DFT results

crystal	case	method	mean static permittivity (at fixed strain)	static permittivity along the long axis a (at fixed strain)	static permittivity along b (at fixed strain)	static permittivity along the polar axis c (at fixed strain)
polar Pca2₁ phase of Hf0.5Zr0.5O2 with 6.25 cat.% Cd and compensating vacancies on 3.12% of O sites	stress-free, one quasi-random Hf15Zr15Cd2O62 cell	r²SCAN	23.1	20.5	24.0	24.8